AuIrBa$_2$ (#160) (under biaxial strain of +2.4% in the (0001) plane) was studied in r2SCAN, where its strain normal to the (0001) plane equals -1.199 %.
Within r2SCAN, Y3Sc3RhPbSi (P-6) (-2.4% biaxial strain in the (0001) plane) is found to have a strain normal to the (0001) plane of 2.791 %.
Within r2SCAN, Mo$_6$NbTaTi (#149) (under biaxial strain of +0.75% in the (0001) plane) is found to have a strain normal to the (0001) plane of -0.955 %.
CuAg$_7$ (#166) (under biaxial strain of -1% in the (0001) plane) was studied in r2SCAN, where its strain normal to the (0001) plane equals 0.905 %.
Ga$_7$InTe$_3$Se$_5$ (#156) (under biaxial strain of -1.5% in the (0001) plane) was studied in HSE06+D3, where its strain normal to the (0001) plane equals 0.873 %.
AgLaSeSO$_8$ (#156) (under biaxial strain of +1.2% in the (0001) plane) was studied in HSE06, where its strain normal to the (0001) plane equals -1.196 %.
Co$_7$Ti (#187) (under biaxial strain of -1.5% in the (0001) plane) was studied in PBEsol, where its strain normal to the (0001) plane equals 0.957 %.
Within r2SCAN, V$_5$Ge$_3$ (#193) (under biaxial strain of -1.5% in the (0001) plane) (remark: doubtful) is found to have a strain normal to the (0001) plane of 0.434 %.
Within r2SCAN+D3(BJ), Pd3SeS5 (R3) (+1% biaxial strain in the (0001) plane) is found to have a strain normal to the (0001) plane of -1.740 %.
Within PBEsol, PtCo$_2$ (#164) (under biaxial strain of +2% in the (0001) plane) is found to have a strain normal to the (0001) plane of -1.347 %.
zinc polonide (ZnPo) (#186) (under biaxial strain of +3% in the (0001) plane) was studied in r2SCAN, where its strain normal to the (0001) plane equals -1.604 %.
Within HSE06, BiScS$_3$ (#161) (under biaxial strain of +1% in the (0001) plane) is found to have a strain normal to the (0001) plane of -0.903 %.